Relaxed structures from a DFT study of HCOO adsorbed on Rh(111) precovered with 9.9 F per nm²

They can include metastable forms and reference structures, such as a clean host or a free molecule. Learned potentials proposed many of the starting structures, and made any amorphous part.

A slab (CF10HO2Rh64), relaxed in rev-vdW-DF2 with the first 32 atoms held:
78
Lattice="10.7803 0 0 -5.3901 9.336 0 0 0 22.5" pbc="T T F"
Rh 0 1.556 6
Rh 2.695 1.556 6
Rh 5.39 1.556 6
Rh 8.085 1.556 6
Rh -1.347 3.89 6
Rh 1.347 3.89 6
Rh 4.043 3.89 6
Rh 6.738 3.89 6
Rh -2.695 6.224 6
Rh 0 6.224 6
Rh 2.695 6.224 6
Rh 5.39 6.224 6
Rh -4.043 8.558 6
Rh -1.348 8.558 6
Rh 1.348 8.558 6
Rh 4.043 8.558 6
Rh 1.347 0.778 8.2
Rh 4.043 0.778 8.2
Rh 6.738 0.778 8.2
Rh 9.433 0.778 8.2
Rh 0 3.112 8.2
Rh 2.695 3.112 8.2
Rh 5.39 3.112 8.2
Rh 8.085 3.112 8.2
Rh -1.347 5.446 8.2
Rh 1.347 5.446 8.2
Rh 4.043 5.446 8.2
Rh 6.738 5.446 8.2
Rh -2.695 7.78 8.2
Rh 0 7.78 8.2
Rh 2.695 7.78 8.2
Rh 5.39 7.78 8.2
Rh 1.344 2.337 10.346
Rh 0.008 0.005 10.422
Rh 2.693 0.005 10.351
Rh 5.399 0.002 10.391
Rh 4.027 2.329 10.376
Rh 6.727 2.312 10.384
Rh 9.432 2.316 10.382
Rh 0.014 4.673 10.385
Rh 2.696 4.671 10.407
Rh 5.366 4.67 10.383
Rh 8.081 4.664 10.421
Rh -1.34 7.015 10.383
Rh 1.345 7.002 10.391
Rh 4.034 7.012 10.402
Rh 6.721 7.013 10.383
Rh 2.701 9.329 10.406
Rh 5.415 1.521 12.541
Rh -0.046 1.57 12.546
Rh 2.688 1.558 12.485
Rh 8.076 1.562 12.541
Rh -1.383 3.911 12.521
Rh 1.35 3.938 12.536
Rh 4.04 3.93 12.549
Rh 6.752 3.896 12.518
Rh -2.696 6.194 12.528
Rh -0.03 6.218 12.535
Rh 5.39 6.214 12.533
Rh -1.309 8.553 12.515
Rh 4.056 8.563 12.549
Rh 2.681 6.253 12.569
Rh -4.044 8.505 12.552
Rh 1.365 8.539 12.564
F 4.367 0.538 14.148
F 1.379 0.803 14.058
F -0.27 3.15 14.108
F 5.566 3.262 14.104
F 2.677 3.481 14.14
F -2.927 7.471 14.137
F 8 1.705 14.441
F -0.267 6.102 14.444
F 5.414 6.093 14.433
F 4.259 8.7 14.443
O 2.551 6.399 14.589
O 1.422 8.372 14.586
C 1.991 7.389 15.15
H 1.998 7.395 16.252

A slab (CF10HO2Rh64), relaxed in rev-vdW-DF2 with the first 32 atoms held:
78
Lattice="10.7803 0 0 -5.3901 9.336 0 0 0 22.5" pbc="T T F"
Rh 0 1.556 6
Rh 2.695 1.556 6
Rh 5.39 1.556 6
Rh 8.085 1.556 6
Rh -1.347 3.89 6
Rh 1.347 3.89 6
Rh 4.043 3.89 6
Rh 6.738 3.89 6
Rh -2.695 6.224 6
Rh 0 6.224 6
Rh 2.695 6.224 6
Rh 5.39 6.224 6
Rh -4.043 8.558 6
Rh -1.348 8.558 6
Rh 1.348 8.558 6
Rh 4.043 8.558 6
Rh 1.347 0.778 8.2
Rh 4.043 0.778 8.2
Rh 6.738 0.778 8.2
Rh 9.433 0.778 8.2
Rh 0 3.112 8.2
Rh 2.695 3.112 8.2
Rh 5.39 3.112 8.2
Rh 8.085 3.112 8.2
Rh -1.347 5.446 8.2
Rh 1.347 5.446 8.2
Rh 4.043 5.446 8.2
Rh 6.738 5.446 8.2
Rh -2.695 7.78 8.2
Rh 0 7.78 8.2
Rh 2.695 7.78 8.2
Rh 5.39 7.78 8.2
Rh 1.344 2.337 10.346
Rh 0.007 0.005 10.421
Rh 2.692 0.005 10.351
Rh 5.398 0.002 10.392
Rh 4.027 2.328 10.377
Rh 6.726 2.312 10.384
Rh 9.431 2.316 10.382
Rh 0.014 4.673 10.385
Rh 2.694 4.671 10.409
Rh 5.364 4.669 10.383
Rh 8.081 4.665 10.421
Rh -1.341 7.015 10.384
Rh 1.344 7.002 10.392
Rh 4.033 7.011 10.402
Rh 6.72 7.012 10.383
Rh 2.701 9.328 10.405
Rh 5.415 1.521 12.542
Rh -0.045 1.569 12.545
Rh 2.687 1.557 12.486
Rh 8.076 1.562 12.541
Rh -1.384 3.911 12.521
Rh 1.348 3.938 12.539
Rh 4.04 3.929 12.548
Rh 6.752 3.896 12.518
Rh -2.697 6.194 12.527
Rh -0.031 6.218 12.535
Rh 5.389 6.214 12.533
Rh -1.309 8.554 12.515
Rh 4.054 8.563 12.549
Rh 2.68 6.252 12.57
Rh -4.045 8.507 12.551
Rh 1.364 8.539 12.565
F 4.367 0.538 14.149
F 1.379 0.804 14.06
F -0.263 3.156 14.107
F 5.566 3.258 14.103
F 2.679 3.483 14.141
F -2.926 7.473 14.136
F 8.004 1.706 14.441
F -0.269 6.104 14.445
F 5.416 6.094 14.433
F 4.259 8.699 14.443
O 2.55 6.399 14.589
O 1.424 8.374 14.587
C 1.993 7.391 15.151
H 2.003 7.397 16.253

A slab (CF10HO2Rh64), relaxed in rev-vdW-DF2 with the first 32 atoms held:
78
Lattice="10.7803 0 0 -5.3901 9.336 0 0 0 22.5" pbc="T T F"
Rh 0 1.556 6
Rh 2.695 1.556 6
Rh 5.39 1.556 6
Rh 8.085 1.556 6
Rh -1.347 3.89 6
Rh 1.347 3.89 6
Rh 4.043 3.89 6
Rh 6.738 3.89 6
Rh -2.695 6.224 6
Rh 0 6.224 6
Rh 2.695 6.224 6
Rh 5.39 6.224 6
Rh -4.043 8.558 6
Rh -1.348 8.558 6
Rh 1.348 8.558 6
Rh 4.043 8.558 6
Rh 1.347 0.778 8.2
Rh 4.043 0.778 8.2
Rh 6.738 0.778 8.2
Rh 9.433 0.778 8.2
Rh 0 3.112 8.2
Rh 2.695 3.112 8.2
Rh 5.39 3.112 8.2
Rh 8.085 3.112 8.2
Rh -1.347 5.446 8.2
Rh 1.347 5.446 8.2
Rh 4.043 5.446 8.2
Rh 6.738 5.446 8.2
Rh -2.695 7.78 8.2
Rh 0 7.78 8.2
Rh 2.695 7.78 8.2
Rh 5.39 7.78 8.2
Rh 2.697 0.004 10.345
Rh 1.347 2.333 10.347
Rh -0.007 0.012 10.361
Rh 5.37 0.002 10.425
Rh 4.028 2.328 10.38
Rh 6.716 2.311 10.425
Rh 9.425 2.332 10.352
Rh -0.002 4.654 10.413
Rh 2.698 4.669 10.418
Rh 5.382 4.66 10.431
Rh 8.075 4.67 10.421
Rh -1.335 7.019 10.38
Rh 1.338 6.993 10.384
Rh 4.035 7.015 10.402
Rh 6.721 7.022 10.383
Rh 2.669 9.33 10.35
Rh 2.684 1.539 12.499
Rh 8.083 1.509 12.521
Rh -0.009 1.55 12.468
Rh 1.367 3.927 12.546
Rh -2.705 6.246 12.507
Rh 0.002 6.211 12.529
Rh 5.382 6.267 12.548
Rh -4.075 8.559 12.498
Rh 4.03 8.572 12.52
Rh 5.413 1.511 12.567
Rh -1.375 3.918 12.552
Rh 4.028 3.942 12.552
Rh 6.771 3.948 12.564
Rh 2.696 6.261 12.572
Rh -1.331 8.511 12.577
Rh 1.354 8.534 12.557
F 1.468 0.603 14.099
F -0.032 3.094 14.061
F 5.449 3.14 14.077
F 9.081 0.547 14.16
F 4.406 0.585 14.168
F 2.714 3.545 14.163
F 8.092 3.88 14.213
F -2.447 7.442 14.157
F -0.111 6.008 14.438
F 5.481 6.348 14.458
O 2.645 6.479 14.599
O 1.421 8.393 14.592
C 2.014 7.426 15.158
H 1.994 7.415 16.261

A slab (CF10HO2Rh64), relaxed in rev-vdW-DF2 with the first 32 atoms held:
78
Lattice="10.7803 0 0 -5.3901 9.336 0 0 0 22.5" pbc="T T F"
Rh 0 1.556 6
Rh 2.695 1.556 6
Rh 5.39 1.556 6
Rh 8.085 1.556 6
Rh -1.347 3.89 6
Rh 1.347 3.89 6
Rh 4.043 3.89 6
Rh 6.738 3.89 6
Rh -2.695 6.224 6
Rh 0 6.224 6
Rh 2.695 6.224 6
Rh 5.39 6.224 6
Rh -4.043 8.558 6
Rh -1.348 8.558 6
Rh 1.348 8.558 6
Rh 4.043 8.558 6
Rh 1.347 0.778 8.2
Rh 4.043 0.778 8.2
Rh 6.738 0.778 8.2
Rh 9.433 0.778 8.2
Rh 0 3.112 8.2
Rh 2.695 3.112 8.2
Rh 5.39 3.112 8.2
Rh 8.085 3.112 8.2
Rh -1.347 5.446 8.2
Rh 1.347 5.446 8.2
Rh 4.043 5.446 8.2
Rh 6.738 5.446 8.2
Rh -2.695 7.78 8.2
Rh 0 7.78 8.2
Rh 2.695 7.78 8.2
Rh 5.39 7.78 8.2
Rh 2.699 0.01 10.344
Rh 1.343 2.337 10.341
Rh 0.012 0.009 10.414
Rh 4.023 2.32 10.38
Rh 6.722 2.318 10.409
Rh 9.432 2.31 10.381
Rh 0.018 4.669 10.384
Rh 2.7 4.665 10.401
Rh 5.36 4.654 10.365
Rh 8.078 4.66 10.422
Rh -4.048 7.022 10.356
Rh -1.348 7.009 10.405
Rh 1.35 6.997 10.391
Rh 4.052 6.999 10.405
Rh 0.005 9.329 10.414
Rh 2.704 9.321 10.408
Rh 8.085 1.546 12.547
Rh 2.68 1.556 12.485
Rh -1.356 3.891 12.518
Rh 1.356 3.933 12.525
Rh 6.757 3.872 12.514
Rh -2.669 6.192 12.515
Rh -0.012 6.207 12.54
Rh 5.393 6.223 12.514
Rh -4.05 8.535 12.524
Rh 4.075 8.544 12.545
Rh 5.416 1.505 12.552
Rh -0.046 1.568 12.553
Rh 4.02 3.927 12.558
Rh 2.704 6.245 12.568
Rh -1.296 8.55 12.55
Rh 1.383 8.524 12.568
F 1.412 0.881 14.072
F -0.357 3.11 14.139
F 5.421 3.13 14.071
F 6.514 5.565 14.128
F -2.716 7.732 14.068
F 4.481 0.525 14.176
F 2.63 3.558 14.16
F 7.995 1.667 14.449
F -0.237 6.086 14.45
F 4.374 8.568 14.446
O 2.609 6.38 14.595
O 1.474 8.35 14.593
C 2.044 7.37 15.156
H 2.05 7.374 16.259
